InGaZnO4 in a low-density amorphous state at 5.24 g/cm³, Zn atom (neighbours O at 1.95, 1.99 and 2.03 Å; H at 1.65 Å; nearest metal Ga at 2.74 Å; 1.65 Å from the defect) at an O vacancy holding one H (charge -1; as H on metal; the missing O was bonded to 2 Ga and 1 Zn; nearest metals Ga at 1.4 Å, Ga at 1.4 Å, Zn at 1.9 Å, Ga at 3.8 Å and In at 3.8 Å) by r²SCAN ΔSCF (remark: not checked against measurements; a learned potential made the glass; metals trap two of the electrons, and in HSE06 such forms are almost never as stable as charge +1; without the cell's charged background, about 0.2 eV higher per unit of positive charge) → Zn 2p core-level shift (CLS) from the mean Zn binding energy in the pristine film 0.03 eV